PBEsol+DMFT gives Ni2AgS4 [P2/m] (P = 6 GPa) a largest lasting moment of a d shell in the paramagnet of 0.106 μB, a largest instantaneous moment of a d shell of 1.113 μB and a mass enhancement of the quasiparticles of 1.139.
PBEsol+DMFT gives strontium molybdate(IV) [Imma] (+1.5% [001] uniaxial strain) a largest lasting moment of a d shell in the paramagnet of 0.447 μB, a largest instantaneous moment of a d shell of 1.755 μB and a mass enhancement of the quasiparticles of 1.474.
PBEsol+DMFT predicts that CoPd2PtS6 [R-3] has a largest lasting moment of a d shell in the paramagnet of 0.330 μB, a largest instantaneous moment of a d shell of 1.416 μB and a mass enhancement of the quasiparticles of 1.187.
PBEsol+DMFT predicts that TiNbO4 [C2/m] has a largest lasting moment of a d shell in the paramagnet of 0.282 μB, a largest instantaneous moment of a d shell of 1.445 μB and a mass enhancement of the quasiparticles of 1.396.